Calculated properties

When Ge3Mo5 in I4/mcm, no. 140 is calculated with r²SCAN, the mass density is 9.64 g/cm³, the decomposition energy (negative if stable) is 47 meV per atom, the crystal binding energy relative to isolated atoms is 5.08 eV per atom and the Fermi-level density of states is 0.53 per eV per atom.

When AgAlSe4Zn2 in I-42m, no. 121 is calculated with perturbation theory for the dielectric response (r2SCAN), the high-frequency dielectric constant ε∞ used in the polaron model is 6.34.